Computed values

## MoSeTe, sheet, +1.5% biaxial strain in its plane
PBEsol results
WF: 4.71 eV

## ScInN2 [R-3m]
PBEsol results
remark: without LO-TO splitting
highest optical phonon frequency at Γ: 582 1/cm

## Hf2N2ClBr, nanosheet
RPBE results
computed energy band gap: 2.20 eV

## HfSi5C6 [P3m1, #156]
PBE results
hole effective mass (harmonic mean over directions): 0.798 mₑ

## Au2Na3Ag3Se4 [Cm, #8]
MACE-MPA-0 (machine-learned potential) results
remark: without LO-TO splitting
highest optical phonon frequency at Γ: 252 1/cm

## ZrV4N5 [Immm, #71], lattice parameters set to ZrTi4N5 values
PBEsol results
density of electronic states g(E) within roughly 0.2 eV on either side of the Fermi level: 0.754 states/eV per atom

## ordered SnS0.6Se1.4 [Cm, #8]
PBE+D3(BJ) results
computed minimum direct band gap: 0.637 eV

## Ag2Cu2Al3 [I4mm, #107]
PBEsol results
volume per atom: 14.4 Å3/atom

## MgZn3S2Se2 [P3m1, #156], P = 4 GPa
PBE+D3(BJ) results
volume per atom: 20.6 Å3/atom

## ordered Cd0.5Zn0.5O [P-4m2, #115], +1.2% (001) biaxial strain
LDA results
wavenumber of the lowest-lying optical phonon at the Brillouin zone centre (negative if imaginary): 96.79 1/cm

## Ti2GeO6 [C222, #21], [100] axis strained uniaxially by +2.4%
LDA results
computed minimum direct band gap: 3.701 eV

## germanium carbide (GeC) [P3m1, #156], -4.5% (0001) biaxial strain
PBEsol results
computed minimum direct band gap: 3.353 eV